PBEsol+DMFT run on B2 VRu, external pressure of 8 GPa finished: largest paramagnetic-state d-shell local moment at long times = 0.412 Bohr magnetons, maximum short-time (τ = 0) d-shell moment = 1.874 Bohr magnetons, mass enhancement m*/m = 1.357
PBEsol+DMFT run on LaRuOsSi₂ in I4̄m2 finished: largest paramagnetic-state d-shell local moment at long times = 0.024 Bohr magnetons, maximum short-time (τ = 0) d-shell moment = 1.429 Bohr magnetons, mass enhancement m*/m = 1.037
PBEsol+DMFT run on Ti₂Cr₂C₃ in R3̄m, lattice fixed to that of Ti₂Mo₂C₃ finished: largest paramagnetic-state d-shell local moment at long times = 1.130 Bohr magnetons, maximum short-time (τ = 0) d-shell moment = 2.198 Bohr magnetons, mass enhancement m*/m = 1.898
PBEsol+DMFT run on MnIrCoSn in F-43m, -2% uniaxial strain along [110] finished: largest paramagnetic-state d-shell local moment at long times = 3.692 Bohr magnetons, maximum short-time (τ = 0) d-shell moment = 3.825 Bohr magnetons